Computed values

Q: What does GGA-PBEsol give for Ti3NbO8 [C2/m, #12] ((001) biaxial strain, ε = -3%) (remark: doubtful)?
A: The density of states within about 0.4 eV of the Fermi level is 0.326 states/eV per atom.